First-principles data

compound; space group; functional; minimum vertical band gap from one-shot GW with spin-orbit coupling [eV]; calculated difference between the direct and fundamental band gaps (G0W0+SOC) [eV]
barium hafnium sulfide (Ba6Hf5S16); #139; G0W0@r2SCAN (with r2SCAN's spin-orbit coupling added); 2.00; 0.35
TiW2O8; C2/m; G0W0@r2SCAN (with r2SCAN's spin-orbit coupling added); 4.08; 0.05
SiSe; #14; G0W0@r2SCAN (with r2SCAN's spin-orbit coupling added); 1.58; 0.00
defect chalcopyrite ZnGa2Se4; -; G0W0@r2SCAN (with r2SCAN's spin-orbit coupling added); 2.82; 0.00
zirconium tungsten nitride (Zr3WN6); #36; G0W0@r2SCAN (with r2SCAN's spin-orbit coupling added); 2.84; 0.31
barium lutetium oxide (BaLu2O4); #63; G0W0@r2SCAN (with r2SCAN's spin-orbit coupling added); 4.94; 0.09
Zn5SeS4; #119; G0W0@r2SCAN (with r2SCAN's spin-orbit coupling added); 3.30; 0.00
yttrium aluminum selenide (YAlSe3); #36; G0W0@r2SCAN (with r2SCAN's spin-orbit coupling added); 3.31; 0.07